Computed values

crystal & system & method & remark & result \\
\hline
hydroxylated α-cristobalite SiO$_2$(101) (single silanols, 4.9 OH/nm²) & C atom (in a molecule with no bond to the surface; bonded to 2 C and S) of intact adsorbed PhSH, adsorbed at an areal density of 0.61/nm² & HSE06 ΔSCF on r2SCAN+rVV10 geometries & its lab check passed, but had no case like this & carbon 1s ionisation energy referred to the adsorbate-free surface's vacuum level after calibration against a single measured line 291.21 eV \\
pre-reactive complex for the oxidative addition reaction CuCl + CH$_3$OH → CuH(CH$_3$O)Cl in the gas phase & singlet spin state & PBE0-D3(BJ)//ωB97X-D3(BJ) & not checked against measurements & enthalpy minus the summed enthalpies of the isolated reactants, all at 298 K -114.6 kJ mol⁻¹ \\
Si$_{0.5}$Ge$_{0.5}$(100)-2×1 surface with one hydrogen atom bonded to each end of every dimer & reaction Si-H* + SiH3Me → Si-SiH2Me* + H2 (SiH3Me = methylsilane), 1.22 nm² surface unit cell & optB88-vdW//r2SCAN+rVV10 & not checked against measurements; one random arrangement of the alloy; other bonds change too & adsorbed-product state energy with respect to the isolated reactants -0.35 eV; reaction energy between isolated reactants and isolated products -0.29 eV; by-product desorption energy 0.06 eV \\
amorphous phase of MgSiO$_3$ & reaction Si-O + HF → Si-F + H-O of one molecule with one Si-O bond, at one 1.62 Å bond picked for a low product, with the attacked Si bonded to 4 O, and the leaving O to 1 Si and 2 Mg at angles of 91° and 170° to the bond, in the product & r2SCAN+rVV10 & a learned potential made the glass; other bonds change too; the molecule splits at another bond first & Si(attacked)–O(leaving) distance 3.44 Å; interatomic distance from the attacked Si center to the F of the reacting molecule 1.69 Å; F(molecule)–H(transferred) distance 3.05 Å; distance between the leaving O and the transferred H 0.96 Å \\
clean Si(001)-2×1 with −1.5% in-plane biaxial strain & reaction As (adatom) + Si (top layer) → As (top layer) + Si (adatom) (an adatom's exchange into the top layer), surface cell area 2.29 nm² & transition-state theory on r2SCAN+rVV10 & not checked against measurements & log10 k (k in s⁻¹) at 400 °C 4.8; log10 k (k in s⁻¹) at 600 °C 6.7; log10 k (k in s⁻¹) at 800 °C 7.9; log10 k (k in s⁻¹) at 1000 °C 8.7 \\
interstitial O in amorphous In-Ga-Zn-O with an In:Ga:Zn atomic ratio of 3:1:2 & charge state -1, bonded neighbors of O: Zn (1.94 Å), Zn (2.11 Å), In (2.26 Å) & DFT (r2SCAN) & a learned potential made the glass & q$_{Bader}$ of that O -0.96 e \\
the first transition state in the aqueous cleavage of the Ga-O bond of Ga(OH)2(H2O)-OSi(OH)3 (a cluster model of a silicate of Ga) by HF with H3O⁺ & 3 further explicit waters, etchant at 1 mol/L, its parts already together, a path on which the metal first binds the new group; at this point: Ga-F forms and H transfer & ωB97M-V/SMD//B3LYP-D4 & - & Ga–O(leaving group) Wiberg bond index 0.65; net atomic charge of the gallium centre from intrinsic atomic orbitals 1.41 e; IAO charge q(O) of the leaving atom -1.01 e; Wiberg bond order of the Ga–F bond being formed 0.07 \\
a free-standing (100) film of 6 cation layers cut from polar orthorhombic (Pca21) Hf0.5Zr0.5O2 & polar axis c, Hf and Zr in alternate planes, 1×2 cell, bare & HSE06 on r2SCAN+rVV10 geometries & not checked against measurements; the k-mesh can miss a band edge & ionization potential (IP) on the positive-polarization side 8.12 eV; ionization potential of the negatively polarized surface 8.31 eV; χ (P⁺ surface) 3.11 eV; electron affinity E$_{vac}$ − E$_C$ on the side with negative bound polarization charge 3.30 eV; calculated band-gap energy (counting any surface states) 5.01 eV \\